We ran DFT-PBEsol on the (100) surface of TiCoPtGa (space group I$\bar{4}$m2) (5.8 Å thick film) and found that its specific surface energy is 2.4 J/m^2.

We ran DFT-r2SCAN on a Mn substitutional on Mo ($\mathrm{Mn_{Mo}}$) (site 1 of 2) in Ta$_4$NbMo$_2$C$_7$ (space group Cm) (1 out of 6) and found that its lattice parameter a is 10.44 Å, its lattice constant b is 3.133 Å, its unit-cell edge length c is 9.398 Å, its doped-site bond distance d$_{avg}$, averaged over the 6 nearest neighbours is 2.177 Å and its change in average atomic volume is -0.244 %.

When a 2D sheet of TiTe$_5$ (space group Cmcm) (2-layer stack) is calculated with r2SCAN+D3(BJ), the computed bandgap is 0.0 eV.

When the (0001) surface of Mg$_3$YSc$_3$ (space group P6$_3$/m) (5.2 Å thick film) is calculated with DFT (LDA) (remark: doubtful: it includes the strain energy of another functional's geometry), the specific surface energy is 1.1 J/m^2.